DFT results

Within HSE06 with spin–orbit coupling, the In-doped a-Ti$_{0.50}$Si$_{0.50}$/Si contact (sample 3, dopant on Si site 2 in plane 4, with 4 Si neighbors) is found to have a dopant segregation energy referenced to the bulk of -1.01 eV and a change in electron Schottky barrier height of 0.640 eV.